According to PBE-D4, Mg-based ZIF with H at ring position 2 and Cl at ring positions 4 and 5 has a bulk modulus of elasticity of 3.91 GPa, a static dielectric constant (k value) of 2.33 and a Di of 8.68 Å.

According to the DFT code (rVV10), CHA-SiO₂ (2 S bridges) has a bulk modulus of elasticity of 30.3 GPa, a static dielectric constant (k value) of 3.14 and an energy released on binding H₂O of 40.0 kJ/mol.

At the DFT code (rVV10) level, Zn-based ZIF with Cl at ring position 2 and H at ring positions 4 and 5 shows a bulk modulus of elasticity of 7.46 GPa, a static dielectric constant (k value) of 2.08 and a density ρ of 1.06 g cm⁻³.

According to PBE-D4, SiGeO₄ of ATO topology with 10 –CF₂– bridging units has a bulk modulus of elasticity of 40.2 GPa, a static dielectric constant (k value) of 4.41 and a density ρ of 2.70 g cm⁻³.

According to r2SCAN-D4, Be-based ZIF with F at ring position 2 and H at ring positions 4 and 5 has a bulk modulus of elasticity of 10.2 GPa and a Di of 9.78 Å.

According to PBE-D3, crystalline GaY[Rh(CN)₆]2 has a bulk modulus of elasticity of 24.4 GPa, an energy released on binding H₂O of 51.2 kJ/mol and a Di of 3.51 Å.

According to PBE-D4, CHA-SiO₂ (2 CH₂ bridges) has a bulk modulus of elasticity of 40.6 GPa, a static dielectric constant (k value) of 2.95 and an energy released on binding H₂O of 36.0 kJ/mol.

According to PBE-D3, Be-based ZIF with Br at ring position 2 and N at ring positions 4 and 5 has a bulk modulus of elasticity of 17.0 GPa, a static dielectric constant (k value) of 2.22 and a Di of 8.39 Å.

According to PBE-D4, TON-type SiO2 with 6 CF2 bridges has a bulk modulus of elasticity of 35.4 GPa, a static dielectric constant (k value) of 3.93 and an energy released on binding H₂O of 40.2 kJ/mol.

According to PBE-D4, Be-based ZIF with F at ring position 2 and N at ring positions 4 and 5 has a bulk modulus of elasticity of 14.8 GPa, a static dielectric constant (k value) of 1.91 and a density ρ of 0.963 g cm⁻³.

At the DFT code (rVV10) level, SiO₂ with the LAU topology and 4 NH bridges shows a bulk modulus of elasticity of 36.4 GPa, a static dielectric constant (k value) of 3.57 and a density ρ of 1.78 g cm⁻³.

According to the DFT code (rVV10), CAN-type SiGeO4 with 2 S bridges has a bulk modulus of elasticity of 24.1 GPa, a refraction index of 1.566 and a static dielectric constant (k value) of 4.26.

At the PBE-D4 level, zinc zeolitic imidazolate framework with hydrogen in the 2,4,5-positions shows a bulk modulus of elasticity of 5.56 GPa, a static dielectric constant (k value) of 1.94 and a Di of 12.3 Å.

According to PBE-D3, GaIn[Ir(CN)6]2 has a bulk modulus of elasticity of 38.1 GPa, an energy released on binding H₂O of 31.8 kJ/mol and a Di of 3.86 Å.